{"formula": "rhombohedral VPbO₂", "sg": "R3̄m", "case": "under uniaxial strain of -2% in the [112̄0] direction", "xc": "HSE06", "magnetic moment [μ_B/atom]": 0.48}
{"formula": "AgSbS", "sg": "Pmn21", "case": "on the lattice of CuSbS", "xc": "PBEsol", "average DOS within approximately ±0.2 eV of the Fermi level [states/eV per atom]": 0.306}